First-principles data

formula, space group, system, theory, remark, result, measured
polar Pca2₁ Hf0.5Zr0.5O2 containing Sr on 3.12% of cation sites together with compensating O-site vacancies on 1.56% of O sites, -, "(111) layer biaxially strained by +2%, one Zr16Hf15SrO63 quasirandom cell, no configurational averaging", DFT (r2SCAN), not checked against measurements, lattice constant a 5.323 Å; lattice constant b 5.101 Å; lattice constant c 5.134 Å, -
wurtzite-structure ZnO with 16.7% of its cation sites occupied by Mg, -, "(0001) layer biaxially strained by -1%, one Zn40Mg8O48 quasirandom cell, no configurational averaging", DFT (LDA), not checked against measurements, lattice constant a 3.163 Å; lattice constant c 5.191 Å, -
CaPd2P2, "I4/mmm, No. 139", -, DFT (r2SCAN), -, lattice constant a 4.144 Å; lattice constant c 9.704 Å, "a = 4.147 Å (ThCr2Si2 type, X-ray powder diffraction)"
perovskite-phase SrTiO3, -, "(110) film at -1% biaxial strain, space group Imm2, pseudocubic axes a ≤ b", r2SCAN+rVV10, not checked against measurements, lattice constant a 3.891 Å; lattice constant b 3.892 Å; lattice constant c 3.858 Å; volume per formula unit 58.42 Å³; mean bond angle at the anions that join octahedra 172.0 degrees; largest deviation of a cell angle from 90° 1.0 degrees, -
IrSb, "P63/mmc, No. 194", -, DFT (r2SCAN), the lattice has imaginary phonons at 295 K in one or more functionals, lattice constant a 4.029 Å; lattice constant c 5.561 Å, "a = 3.987, c = 5.521 Å (NiAs type)"
"Hf0.5Zr0.5O2 (polar orthorhombic, Pca2_1) co-doped with Gd on 3.12% and Ga on 3.12% of cation sites, with charge-compensating vacancies on 1.56% of the O sublattice", -, "σ = 0, single SQS configuration, Hf15Zr15GdGaO63", DFT (LDA), not checked against measurements, lattice constant a 5.191 Å; lattice constant b 5.007 Å; lattice constant c 5.030 Å, -
random hcp Ru0.833Ta0.167 alloy, -, -, DFT (r2SCAN), -, lattice constant a 2.743 Å; lattice constant c 4.370 Å; mean Ru-Ru bond length 2.712 Å; mean Ru-Ta bond length 2.729 Å; mean Ta-Ta bond length 2.911 Å, -
Ti-doped polar orthorhombic ZrO2 (Pca2₁) with Ti on 6.25% of cation sites, -, "(001) layer biaxially strained by -3%, one Zr30Ti2O64 quasirandom cell, no configurational averaging", DFT (r2SCAN), not checked against measurements, lattice constant a 5.129 Å; lattice constant b 4.901 Å; lattice constant c 5.178 Å, -
ditungsten nitride, "I41/amd, No. 141", -, DFT-PBEsol, the lattice has imaginary phonons at 295 K in one or more functionals, lattice constant a 4.2499 Å; lattice constant c 7.9092 Å, -
"calcium- and titanium-codoped wurtzite AlN, with 4.17% and 4.17% of cation sites occupied, respectively", -, "σ = 0, single SQS configuration, Al44Ca2Ti2N48", r2SCAN+rVV10, not checked against measurements, lattice constant a 3.141 Å; lattice constant c 4.998 Å, -
"beryllium- and titanium-codoped wurtzite AlN, with 12.5% and 12.5% of cation sites occupied, respectively", -, "σ = 0, single SQS configuration, Al36Be6Ti6N48", DFT (r2SCAN), not checked against measurements, lattice constant a 3.114 Å; lattice constant c 4.904 Å, -
wurtzite AlN with Mg on 16.7% of the cation sites and Zr on 16.7% of the cation sites, -, "(0001) film at -1% biaxial strain, one quasi-random Al32Mg8Zr8N48 cell", DFT (r2SCAN), not checked against measurements, lattice constant a 3.214 Å; lattice constant c 5.101 Å, -
Al-doped rutile TiO2 with 2 Al replacing Ti and 1 O vacancy per 16 formula units, -, "lowest arrangement found, (001) film at 0% biaxial strain, space group Fmm2, the ideal rutile cell's axes a ≤ b", r2SCAN+rVV10, not checked against measurements, lattice constant a 4.568 Å; lattice constant b 4.568 Å; lattice constant c 2.941 Å; volume per formula unit 30.68 Å³; largest deviation of a cell angle from 90° 1.1 degrees, -
layered hexagonal (held flat) GaN with B on 4.17% of the cation sites, -, "stress-free, one quasi-random Ga46B2N48 cell", DFT (r2SCAN), not checked against measurements, lattice constant a 3.250 Å; lattice constant c 4.908 Å, -
"layered hexagonal GaN alloyed with La (8.33% of the cation sublattice), flat layers imposed", -, "on a wurtzite-phase (0001) template at -3% epitaxial strain, single quasirandom Ga44La4N48 supercell", DFT (LDA), not checked against measurements, lattice constant a 3.126 Å; lattice constant c 5.944 Å, -
polar orthorhombic (Pca21) HfO2 with Nb on 12.5% of the cation sites and N on 6.25% of the anion sites, -, "stress-free, one quasi-random Hf28Nb4O60N4 cell", r2SCAN+rVV10, not checked against measurements, lattice constant a 5.224 Å; lattice constant b 5.001 Å; lattice constant c 5.038 Å, -